First-principles data

When SiGe5N8 in Pm, #6 is calculated with DFT-PBE, the volume is 12.3 Å³/atom.
We ran MACE-MPA-0 (machine-learned potential) on NaLuBiI in P4/mmm (remark: without LO-TO splitting) and found that its highest-frequency Γ mode without LO–TO splitting is 164 cm⁻¹.
We ran MACE-MPA-0 (machine-learned potential) on a two-dimensional structure of TiSSe (in-plane uniaxial ε = -1.2%, ⊥ shortest lattice translation) and found that its total energy per atom referenced to zero strain is 1.221 meV atom⁻¹ and its σ2D (uniaxial, tensile positive) is -0.935 N/m.
When CoRu in Cmmm, #65 (under an applied pressure of 6 GPa) is calculated with DFT-PBEsol, the volume is 12.1 Å³/atom.